PtTa in Cmcm, +3% isotropic strain within the (010) plane; r2SCAN; theoretical bandgap: 0.00 eV [experiment: unstrained PtTa (phase not stated): band gap 0 eV (a metal, no gap)]